Calculated properties

With r2SCAN+rVV10, we obtain for Sc2BaS4 (space group No. 63) (remark: the crystal is unstable) an energy to release solid elemental sulfur of 2.31 eV per S atom.